Simulation summary

- diamond cubic Si (Fd-3m), interstitial Fe next to interstitial H, charge 0, spin 3/2, about Cs symmetry, nucleus: Si with 3 Si at 2.36 to 2.42 Å and 1 Fe at 2.44 Å, 2.44 Å from the atom with the most spin: HSE06 (remark: the isotropic part lacks core polarization) ²⁹Si HFC Axx (principal value of smallest magnitude) -14.4 MHz, ²⁹Si A-tensor principal component of second-largest magnitude -15.0 MHz, ²⁹Si A-tensor eigenvalue of greatest magnitude -28.3 MHz
- β-Si₃N₄, H–H complex (Hᵢ–Hᵢ), charge -1, spin 1/2, about Cs symmetry, nucleus: Si with 4 N at 1.74 to 1.85 Å, with the most spin, mean of 2 alike: HSE06 (remark: this charge is never the stable one; the isotropic part lacks core polarization) ²⁹Si HFC Axx (principal value of smallest magnitude) -55.4 MHz, ²⁹Si A-tensor principal component of second-largest magnitude -55.5 MHz, ²⁹Si A-tensor eigenvalue of greatest magnitude -128 MHz
- 4H-SiC, Cu-for-Si substitution (CuSi), 4H polytype, charge -1, spin 1, on the hexagonal site of Si, about C3v symmetry, nucleus: Si with 4 C at 1.82 to 1.90 Å, 3.04 Å from the atom with the most spin, mean of 3 alike: HSE06 (remark: not fully relaxed; the isotropic part lacks core polarization) ²⁹Si HFC Axx (principal value of smallest magnitude) -3.48 MHz, ²⁹Si A-tensor principal component of second-largest magnitude -3.84 MHz, ²⁹Si A-tensor eigenvalue of greatest magnitude -6.05 MHz